DFT results

PBE predicts that α-Si$_3$N$_4$ (P31c) (biaxial ε$_∥$ = +1.5%, (0001) plane) has an out-of-plane strain normal to (0001) of -0.771 %.
PBE gives Sn$_4$Ge$_2$SeTe$_5$ (P3m1) (biaxial ε$_∥$ = -3%, (0001) plane) an out-of-plane strain normal to (0001) of 3.522 %.
PBEsol predicts that Ba2TiVS6 (P-3m1) (+1.5% biaxial strain in the (0001) plane) has an out-of-plane strain normal to (0001) of -0.497 %.
PBE+D3(BJ) predicts that Pt$_3$TeSe$_5$ (P3m1) (biaxial ε$_∥$ = +1.5%, (0001) plane) has an out-of-plane strain normal to (0001) of -1.878 %.
PBE+D3(BJ) predicts that WS2 (P63/mmc) (+2.4% biaxial strain in the (0001) plane) has an out-of-plane strain normal to (0001) of -0.752 %.
PBEsol gives Ba2Cu2PSb (P-6m2) (-1% biaxial strain in the (0001) plane) an out-of-plane strain normal to (0001) of 0.693 %.
PBE+D3(BJ) gives Sn$_2$SSe$_3$ (P3m1) (biaxial ε$_∥$ = +1%, (0001) plane) an out-of-plane strain normal to (0001) of -1.127 %.
PBE gives ilmenite TiFeO$_3$ (biaxial ε$_∥$ = +2.4%, (0001) plane) an out-of-plane strain normal to (0001) of -2.321 %.
PBEsol predicts that the Pd-Au compound PdAu (R$\bar{3}$m) (biaxial ε$_∥$ = +0.75%, (0001) plane) has an out-of-plane strain normal to (0001) of -0.747 %.
PBEsol gives the lead hafnium zirconium oxide Pb$_3$HfZr$_2$O$_9$ (P3m1) (biaxial ε$_∥$ = +3%, (0001) plane) an out-of-plane strain normal to (0001) of -2.573 %.
r²SCAN predicts that CuNiSe2 (P3m1) (-2% biaxial strain in the (0001) plane) has an out-of-plane strain normal to (0001) of 1.690 %.
PBE predicts that the cadmium indium gallium oxide Cd$_2$In$_3$GaO$_8$ (R$\bar{3}$m) (biaxial ε$_∥$ = +0.8%, (0001) plane) has an out-of-plane strain normal to (0001) of -0.676 %.
PBE+D3(BJ) predicts that TiPBr (P3m1) (biaxial ε$_∥$ = -0.5%, (0001) plane) has an out-of-plane strain normal to (0001) of 0.166 %.
r2SCAN+D3(BJ) predicts that AlB$_3$N$_2$P$_2$ (P3m1) (biaxial ε$_∥$ = +1.2%, (0001) plane) has an out-of-plane strain normal to (0001) of -0.103 %.
PBE+D3(BJ) gives β-GaSe (P6$_3$/mmc) (biaxial ε$_∥$ = +2.4%, (0001) plane) an out-of-plane strain normal to (0001) of -1.344 %.
PBEsol gives the indium gallium phosphide InGaP$_2$ (P3m1) (biaxial ε$_∥$ = -3%, (0001) plane) an out-of-plane strain normal to (0001) of 1.482 %.